[SCAN+rVV10] Ga5AlP2As4 [R3]: formation energy = -0.41 eV/atom
[r²SCAN] rock-salt GaAs [Fm-3m]: formation energy = -0.04 eV/atom [measured: GaAs (F-43m): formation enthalpy = -71 kJ/mol, or -0.368 eV/atom (298 K)]
[PET-OMat-S (machine-learned potential)] V2CuRuNi2Ga2 [C222]: formation energy = -0.23 eV/atom
[r²SCAN] Zr6GaZn [P-6m2]: formation energy = -0.22 eV/atom
[SevenNet-0+D3(BJ) (machine-learned potential)] Pt3S4O2 [R3]: formation energy = -0.29 eV/atom
[SCAN] NbTaAl2 [Cmmm]: formation energy = -0.31 eV/atom
[SevenNet-0 (machine-learned potential)] K2NbRuO6 [Fm-3m]: formation energy = -1.85 eV/atom
[optB88-vdW] Fe2Co3Ge [P-3m1] (remark: doubtful: it includes the strain energy of another functional's geometry): formation energy = -0.09 eV/atom
[GGA-PBEsol] Y3Ru2Au [P4/mmm]: formation energy = -0.50 eV/atom
[HSE] InSe [I4/mcm]: formation energy = -0.53 eV/atom [measured: InSe (rhombohedral, R3m): formation enthalpy = -118 kJ/mol (298 K)]
[LAK] BaIn2 [Fd-3m]: formation energy = -0.55 eV/atom
[SevenNet-0 (machine-learned potential)] Mg6Ti2NbPb3 [C2/m]: formation energy = 0.09 eV/atom
[r²SCAN] potassium tellurate(VI) (K2TeO4) [I-42m]: formation energy = -1.46 eV/atom
[PET-MAD-S 1.6 (machine-learned potential)] BaLaCuSe3 [Cmcm]: formation energy = -1.89 eV/atom
[TM] SrLaO4 [Cm] (remark: doubtful: it includes the strain energy of another functional's geometry): formation energy = -2.40 eV/atom
[GGA-PBEsol] Ba2InBiO6 [R-3]: formation energy = -1.99 eV/atom